With r2SCAN+rVV10 with HSE06 band edges, we obtain for an O_F center in BaMgBiF (space group P4/nmm) (at the defect's most favorable μ limit) an E_form at the VBM (q = 0) of 2.33 eV and an E_form at the VBM (q = -1) of 2.38 eV. With r²SCAN, we obtain for the (10-11) surface plane of V3Cr3Ga2 (space group R32) (terminated by half a layer of V, with VCrGa beneath) a sphere-integrated magnetisation of the outermost vanadium atoms of 2.18 Bohr magnetons and a sphere-integrated magnetisation of the outermost chromium atoms of 2.88 Bohr magnetons. With r2SCAN with HSE06 band edges, we obtain for a V_Hg center in Cu2HgIn2S5 (space group Cm) (at the defect's most favorable μ limit) (remark: further charges may be stable) a formation energy for EF in the middle of the band gap of 0.83 eV. With HSE, we obtain for the (001) surface plane of C20H28N4NiO14 (space group P-1) (H-terminated, with H (out of CHO), HN (out of H2N), H (out of H2N), C, CO (out of CHO), H, H and C beneath, from the bulk band edges) an electron affinity χ of 1.11 eV. Calculations on the (21-30) surface plane of Cs2NaC6N9 (space group P63/m) (terminated by 0.5 N (out of NaN), with C, 2 N (out of CN2), C, half a layer of N, Cs, C (out of CN2), N, NaN0.5 (out of NaN) and N beneath) with r²SCAN yield a change in distance of the outermost N atoms from the slab midplane on relaxation of 0.52 Å. With HSE, we obtain for the (110) surface plane of NbS2Cl2 (space group C2/m) (Cl-terminated, with S beneath, from the bulk band edges) an ionization energy of 6.66 eV. With r2SCAN+rVV10 with HSE06 band edges, we obtain for a V_Sb center in ScSbSe3 (space group R3m) (at the defect's most favorable μ limit) (remark: further charges may be stable) a formation energy for EF in the middle of the band gap of -1.67 eV. With r²SCAN, we obtain for the (111) surface of antiperovskite Mn3IrN (space group Pm-3m) (ending in N over Mn3Ir and, on the other side, ending in Mn3Ir over N) an average surface energy of 1.99 J/m² and an isotropic part of the mean tensile surface stress of 1.4 N/m.